{"compound": "glassy ZrO2", "system": "one H2 molecule, closest guest–host pair H···O at 1.92 Å, in one cell's bottleneck, bounded by a ring of 4 Zr plus 4 O and centred 0.8 Å from the nearest atom of the glass without the guest", "method": "PBE0-D3(BJ) on r2SCAN+rVV10 geometries", "remark": "not checked against measurements; a learned potential made the glass; bonds of the glass change; for the intact gas, which may also react with the glass", "ETS − E_gas for permeation (TS: highest point of the easiest path through the glass, gas: free-gas reference state) [eV]": 1.98, "migration barrier from the lowest-energy site to the highest saddle point on the most favorable path through the glass [eV]": 1.99}
{"compound": "glassy SiO2", "system": "one HF molecule", "method": "r2SCAN on r2SCAN+rVV10 geometries", "remark": "not checked against measurements; a learned potential made the glass; in some cells a lower path may be missing, or one of the path's saddles is unconfirmed, so the barrier may be too low", "5-cell median of the bottleneck energy on the easiest permeation path through the glass, relative to the permeant in vacuum [eV]": 0.13, "activation energy for diffusion, from the most stable site to the top of the easiest path through the glass (median of 5 cells) [eV]": 0.48}